With r2SCAN+rVV10//rev-vdW-DF2, we obtain for the conversion of surface-bound CH3OH to surface-bound CH3O and one H adatom on Rh(111) with acac preadsorbed at an areal density of 1.9 nm⁻² (1.57 nm² cell, acac: acetylacetonate) (remark: not checked against measurements; the slab's lower magnetic state isn't used) a surface reaction energy ΔE, each adsorbate in its own cell of 0.14 eV.
Calculations on the etch step (*Ge)GeI3 → *GeI + GeI2(g) (GeI2 leaving; once the site has reacted with 2 HI) on Ge(100)-(2×1):H with one H per dimer atom (1.28 nm² surface cell) with HSE06-D3(BJ)//r2SCAN+rVV10 with a ωB97M-V cluster correction (remark: r2SCAN+rVV10 missed its lab check on desorption; may include the relief of strain in an etched pit) yield a reaction energy to separated products of 1.08 eV and an E_des of the gaseous product of 0.83 eV.
With RPBE//r2SCAN+rVV10, we obtain for the ligand transfer F* + Hacac → acac* + HF, which hands acac to a top Sn atom (originally bonded to 5 O and 1 F) on surface-fluorinated rutile-type SnO2(110) with an areal F density of 9.3 nm⁻² (1.29 nm² surface cell) (remark: not checked against measurements; its electronic state is in doubt; sensitive to the slab's thickness; the product has a lower form) an energy of the separated products relative to the separated reactants of 0.86 eV.
Calculations on the step CH2NH* → CH2* + NH* on the θ phase of CuAl2, (101) facet, Al/Cu-terminated with optB88-vdW//rev-vdW-DF2 (remark: not checked against measurements) yield a surface reaction energy ΔE, each adsorbate in its own cell of -0.37 eV.
With rev-vdW-DF2, we obtain for Si3H8* → SiH3SiH2SiH2* + H* on Cl-precovered, Si-terminated Mo3Si(110) (8.9 Cl/nm²) (surface cell area 1.35 nm²) (remark: not checked against measurements; the surface itself rearranges; the layer rearranges into a higher form than its reference, and a lower one may exist; an adsorbed state may be short-lived) a surface reaction energy ΔE, each adsorbate in its own cell of 0.22 eV.
With rev-vdW-DF2//r2SCAN+rVV10, we obtain for the ligand transfer F* + SiCl(CH3)3 → Cl* + SiF(CH3)3, which hands Cl to a top Al atom (originally bonded to 5 F) on α-AlF3(01-12) at its fivefold site (1.92 nm² cell) (remark: not checked against measurements; the ligand ends on another atom) a reaction energy from the strongest-bound state located to the separated products of 1.60 eV.
Calculations on the reaction Sc(CH3NCH2)* → Sc* + CH3NCH2* on Sc/Si-terminated ScSi(010) (axes c < a < b) with RPBE//rev-vdW-DF2 (remark: this method puts whole depositions too far uphill) yield a surface reaction energy ΔE, each adsorbate in its own cell of 1.43 eV.
Calculations on HCOOH* dissociation to CHOH* and O* on the PhEt-covered Ru(10-15) surface (1.8 PhEt/nm²) (1.69 nm² cell, PhEt: ethylbenzene) with RPBE//rev-vdW-DF2 (remark: not checked against measurements; an adsorbed state may be short-lived) yield a surface reaction energy ΔE, each adsorbate in its own cell of -0.81 eV.
Calculations on the elementary step CHCHC* → CHC* + CH* on Ti5Si3(0001) with mixed Si/Ti termination with optB88-vdW//rev-vdW-DF2 (remark: not checked against measurements; the program warned about an electronic state) yield a surface reaction energy ΔE, each adsorbate in its own cell of -0.86 eV.
Calculations on the reaction MoCpN* + H* → MoN* + CpH* on Mo/N-terminated β-Mo2N(001) with r2SCAN+rVV10//rev-vdW-DF2 (remark: this method puts whole depositions too far uphill) yield a surface reaction energy ΔE, each adsorbate in its own cell of 0.56 eV.
Calculations on SiI4* → SiI3* + I* on the Si-terminated Mo5Si3(110) surface with RPBE//rev-vdW-DF2 (remark: not checked against measurements) yield a surface reaction energy ΔE, each adsorbate in its own cell of -0.38 eV.
With RPBE//r2SCAN+rVV10, we obtain for the etch step (*Si)2(*SiF)SiF → the surface without it + SiF2(g) (SiF2 leaving, with its neighbour's F; biaxially strained by +2%) on Si(100)-(2×1), with one F on each dimer atom (1.23 nm² cell) (remark: r2SCAN+rVV10 missed its lab check on desorption; for the first to leave a perfect terrace) a reaction energy to separated products of 4.20 eV and an E_des of the gaseous product of -0.11 eV.